compound & space group & system & functional & remark & highest zone-center phonon frequency [cm-1] \\
\hline
FeMn$_4$ & I4/m & - & SevenNet-0 (machine-learned potential) & not the ground state; without LO-TO splitting & 265 \\
In$_2$Al$_2$P$_3$Bi & Amm2 & - & PET-OMat-S (machine-learned potential) & without LO-TO splitting & 403 \\
MoAlB$_4$ & P6/mmm & under uniaxial strain of -2.4% in the [1$\bar{1}$00] direction, other dimensions fixed & DFT-r2SCAN & without LO-TO splitting & 969 \\
SnPbSi2O8 & P2/m & - & DFT-r2SCAN & without LO-TO splitting & 889 \\
BaAg2S2 & I41/amd & - & DFT-PBEsol & without LO-TO splitting & 343 \\
TaSi$_2$C$_3$ & P3m1 & +1% [0001] uniaxial strain & DFT-HSE06 & without LO-TO splitting & 803 \\
LiHfRhSn & F$\bar{4}$3m & - & DFT-PBEsol & without LO-TO splitting & 395 \\
ordered Ga$_{0.2}$Al$_{0.8}$N & I$\bar{4}$ & - & PET-MAD-S 1.6 (machine-learned potential) & without LO-TO splitting & 728 \\
Y$_2$HfN$_3$ & P$\bar{3}$m1 & - & DFT-PBEsol & without LO-TO splitting & 523 \\
Hf$_2$Pd$_3$Ag & P4mm & - & DFT-r2SCAN & without LO-TO splitting & 186 \\
BaLaCu$_4$ & P6/mmm & - & DFT-PBEsol & without LO-TO splitting & 172 \\
CaLaPdZn$_2$ & Imm2 & +2.4% (100) biaxial strain, out-of-plane dimension fixed & SevenNet-l3i5 (machine-learned potential) & without LO-TO splitting & 193 \\
ZrAuAg2 & I-4m2 & - & DFT-PBEsol & without LO-TO splitting & 180 \\
ordered Ga$_{0.8}$Al$_{0.2}$As & Imm2 & - & DFT-PBEsol & without LO-TO splitting & 358 \\
CaMgZn$_2$In & I$\bar{4}$m2 & - & HSE03 & without LO-TO splitting & 224 \\
ordered Sn$_{0.125}$Ge$_{0.25}$Si$_{0.625}$ & Pmm2 & ε$_{biax}$ = -1.2% in the (100) plane & DFT (LDA) & without LO-TO splitting & 477 \\
Ca$_2$AuBi & Fm$\bar{3}$m & -2.25% (001) biaxial strain, out-of-plane dimension fixed & DFT-r2SCAN & without LO-TO splitting & 188 \\
YPd$_2$Al$_3$ & P6/mmm & ε$_{biax}$ = -1.5% in the (10$\bar{1}$0) plane & DFT-PBEsol & without LO-TO splitting & 472 \\
Al$_5$N$_2$P$_3$ & R3m & -1.6% [11$\bar{2}$0] uniaxial strain & DFT-PBEsol & without LO-TO splitting & 695 \\
MgNi$_2$Si$_2$ & I4/mmm & - & DFT-PBEsol & without LO-TO splitting & 473 \\
Sr$_2$Ir$_2$AlSi & P4mm & ε$_{biax}$ = -1.5% in the (001) plane & HSE12 & without LO-TO splitting & 384 \\
ordered SnSi$_{1.5}$Ge$_{0.5}$C$_2$ & R3m & pressure: 6 GPa & DFT-r2SCAN & without LO-TO splitting & 845 \\
CaCdSn$_2$P$_4$ & I$\bar{4}$ & - & r2SCAN+D3(BJ)-ATM & without LO-TO splitting & 354 \\
InAl$_2$P$_2$As & P3m1 & ε$_{biax}$ = +4.5% in the (10$\bar{1}$0) plane & DFT-PBEsol & without LO-TO splitting & 389 \\